Computed values

## tetragonal EuO2Sr(110) surface (P4/mmm), slab thickness = 5.1 Å
r2SCAN meta-GGA results
maximum atom-resolved spin moment: 6.535 μB

## cubic CdS(110) surface (F-43m), slab thickness = 6.2 Å
DFT-LDA results
surface energy γ: 0.64 J/m²

## FeSi-type AuBe(001) surface, slab thickness = 7.0 Å
PBEsol+D3(BJ) results
density of electronic states g(E) within roughly 0.2 eV on either side of the Fermi level: 0.257 states/eV per atom

## monoclinic Ge2SSe3Sn2 (Pm), 2D sheet, 2-layer slab
HSE06@PBE results
calculated E_gap: 1.11 eV

## GaSe, 2D sheet
HSE06@PBE results
VBM depth below vacuum: 5.94 eV

## hexagonal N3NbTa2(10-10) surface (P-62c), slab thickness = 4.5 Å
DFT (PBE) results
workfunction: 4.36 eV

## monoclinic MoSi6W2 (C2/m), neutral v_Si center (next to 3 Mo, 5 Si and 2 W), 27-atom supercell, elemental reference states
r2SCAN meta-GGA results
formation energy E_f: 2.83 eV

## orthorhombic GeNi2Si(010) surface (Pmc21), slab thickness = 11.2 Å
DFT (PBEsol) results
workfunction: 4.48 eV

## rock-salt PbSe (Fm-3m), (110) surface, 19.2 Å film
DFT (PBE) results
remark: doubtful: it includes the strain energy of another functional's geometry
surface energy γ: 0.32 J/m²

## CdZnSeTe (P3m1), neutral Se vacancy, 36-atom cell, from the pure elements
PET-OMat-S (machine-learned potential) results
formation energy E_f: 2.72 eV

## tetragonal CdCu8Mg3 (P-4m2), neutral Cu_Mg center (next to 12 Cu and 4 Mg), 24-atom supercell, elemental reference states
LAK results
remark: doubtful: it includes the strain energy of another functional's geometry
formation energy E_f: 0.55 eV

## monoclinic Al2CoNi(001) surface (P21), slab thickness = 4.6 Å
MACE-MPA-0 (machine-learned potential) results
surface energy γ: 1.88 J/m²

## Rb2O (R-3m)
BLYP results
remark: doubtful: it includes the strain energy of another functional's geometry
formation energy from the elements: -1.01 eV atom⁻¹
experimental value: Rb2O (antifluorite, Fm-3m): formation enthalpy = -330 kJ/mol (298 K)

## hexagonal Mo3NbS8 (P-6m2), neutral H_i center, cell size N_atoms = 36
DFT-LDA results
density of electronic states g(E) within roughly 0.4 eV on either side of the Fermi level: 0.299 states/eV per atom

## wurtzite GaSb(10-10) surface, slab thickness = 14.9 Å
r2SCAN meta-GGA results
mean NN distance: 2.632 Å
slab thickness between the outermost nuclei: 13.05 Å
smallest interatomic separation: 2.571 Å

## Au (Fm-3m)
rSCAN results
density of electronic states g(E) within roughly 0.2 eV on either side of the Fermi level: 0.270 states/eV per atom
mean Fermi speed: 14.30 10⁵ m/s